First-principles data

We ran r²SCAN+rVV10 on the Bi_{Ti} defect (site 1 of 2) in trigonal Hf2ZrTi2S10 (P3m1) (substitution level 1/6) and found that its substitution energy is 4.18 eV. When the neutral N_{i} defect in monoclinic Sr10Si10O (C2/m) (calculated in a cell of 42 atoms) is calculated with vdW-DF3-opt2, the average DOS within approximately ±0.4 eV of the Fermi level is 0.279 states/eV per atom. When the Au_{Co} defect in tetragonal TiVMoCo (P4mm) (substitution level 1/8) is calculated with EV93, the average DOS within approximately ±0.4 eV of the Fermi level is 0.992 states/eV per atom. When rhombohedral SrCaTi2F12 (R-3m) is calculated with r²SCAN+D3(BJ)-ATM (remark: doubtful: the cell and its end members may not have kept one structure), the mixing energy relative to SrTiF6 and CaTiF6 in the R-3m structure is -2.347 meV per atom. We ran HSE06 on Al substituting for Ga (next to 8 Ga, 2 Mg and 2 Zn) in MgZnGa6 (P4/mmm) (1 in 24) and found that its average DOS within approximately ±0.4 eV of the Fermi level is 0.331 states/eV per atom. We ran HSE06 on the (11-20) rhombohedral Mn2ZnC surface (R-3m) (7.0 Å thin film) and found that its computed E_gap is 0.00 eV. When tetragonal Sr2MgAg (P4/mmm) is calculated with HSE03+SOC, the average DOS within approximately ±0.2 eV of the Fermi level is 0.796 states/eV per atom. When tetragonal In2AsSb (P4/nmm) is calculated with r2SCAN (remark: doubtful: it includes the strain energy of another functional's geometry), the heat of formation is -0.04 eV atom⁻¹.